DFT-PBE gives ScYAl2O6 (space group P-3m1) a volume of 11.3 Å³ per atom.
DFT-r2SCAN predicts that AgW3 (space group P2/m) (remark: doubtful: it includes the strain energy of another functional's geometry) has an energy of formation of 0.56 eV per atom.
LAK gives YInGaN3 (space group C2/m) (at 12 GPa) a hole mass (harmonic mean over directions) of 0.654 m_e.
DFT-PBEsol predicts that CoIrRuTa (space group Pmmm) has a density of states within about 0.2 eV of the Fermi level of 0.866 states/eV per atom and a mean Fermi velocity of 3.891 10⁵ m/s.
DFT-PBEsol predicts that ZnCoCs6Cl10 (space group I-42m) has a volume of 33.1 Å³ per atom.
HSEsol gives Na6SbBi (space group P-6m2) a calculated smallest direct gap of 0.546 eV.
RPBE gives TaTiSi4 (space group F222) (pressure: 16 GPa) a density of states within about 0.2 eV of the Fermi level of 0.240 states/eV per atom.
PET-OMAD-S (machine-learned potential) gives AuIrMo6 (space group Pm-3) a volume of 15.3 Å³ per atom.
DFT-HSE06 predicts that Zr2BiNaO6 (space group R3) has a calculated smallest direct gap of 4.465 eV.
DFT-r2SCAN gives NiCo2FeB4 (space group Amm2) a net moment of 0.09 μB per atom.
Measurements on HgI (tetragonal, I4/mmm) find a density of 7.7 g/cm³. r²SCAN+D3(BJ) predicts that HgI (space group Fm-3m) (remark: doubtful) has a density of 8.193 g/cm³.
rev-vdW-DF2 predicts that MnPTe3 (space group C2/m) has an energy of formation of 0.03 eV per atom.
DFT-r2SCAN predicts that TiWO4 (space group I-4m2) (-1.5% (001) biaxial strain) has a lattice constant a of 3.852 Å, a lattice constant c of 8.691 Å, a density of 7.613 g/cm³, a mean distance to the nearest neighbour of 1.928 Å, a shortest distance from Ti to its first shell of neighbours of 1.929 Å and a longest distance from Ti to its first shell of neighbours of 2.120 Å.
DFT-PBEsol predicts that Na3Cl2Br (space group P-6m2) (+3% (0001) biaxial strain) has a lowest optical phonon at the zone centre (negative if imaginary) of 51.88 cm⁻¹ and a mean electronic relative permittivity of 2.640.
DFT-PBE predicts that Al2Ga2Pd15V (space group P4/mmm) has a lattice constant a of 3.905 Å and a lattice constant c of 19.55 Å.
vdW-DF2 predicts that VZr2Hf2N5 (space group R-3m) has a volume of 12.1 Å³ per atom.